First-principles data

formula, space group, case, theory, remark, weakest principal silicon-29 hyperfine coupling [MHz], middle principal silicon-29 HFC value by magnitude [MHz], silicon-29 hyperfine interaction along the principal axis of strongest coupling [MHz]
4H-SiC, P63mc, "Si on C's site next to interstitial C, 4H polytype, charge +1, spin 1/2, on the quasi-cubic site of C, about Cs symmetry, nucleus: Si with 1 C at 1.90 Å and 4 Si at 2.18 to 2.33 Å, part of the defect, 1.9 Å from the atom with the most spin", HSE06, this charge is never the stable one; the isotropic part lacks core polarization, 19.3, 26.1, 28.1